formula	case	theory	Pb–O interatomic distance [Å]	distance from central Pb to ligand F [Å]	bond angle ∠(F–Pb–F) [deg]	min ∠F-Pb-O [deg]	θ_max(F–Pb–O) [deg]
gaseous PbOF2⁺	doublet, cation of: difluorooxolead	ωB97X-D3(BJ)	2.008	1.934	109	125	126